Crystal & Space group & Method & Result \\
\hline
Hf2 S2 Se1 Ta1 Te5 Ti1 & Pm & r2SCAN+D3(BJ) & average Hf nearest-neighbor distance 2.532 Å; average Ti nearest-neighbor distance 2.428 Å \\
Hf5ZrRuS & P1 & r2SCAN & average Hf nearest-neighbor distance 2.490 Å \\